DFT results

With DFT-PBEsol, we obtain for the (10-10) surface plane of Bi2SbTe (R-3m) (5.3 Å film) (remark: doubtful) a mean density of states in a window of roughly ±0.2 eV centred on EF of 0.277 states/eV per atom.
With HISS+SOC, we obtain for the (10-10) surface of Mg3Y3Pt2Al (P-62m) (12.9 Å film) (remark: doubtful) a mean density of states in a window of roughly ±0.2 eV centred on EF of 0.564 states/eV per atom.
Calculations on the (100) surface plane of TlSe-type In0.5Ga0.5Se (12.1 Å film) with DFT-HSE06 yield a mean density of states in a window of roughly ±0.2 eV centred on EF of 0.140 states/eV per atom.
With DFT-HSE06, we obtain for RuIrCo4 (Amm2) a mean density of states in a window of roughly ±0.2 eV centred on EF of 0.476 states/eV per atom, a spin polarisation near the Fermi level of 6.37 % and a largest atomic spin magnetic moment of 2.145 μ_B.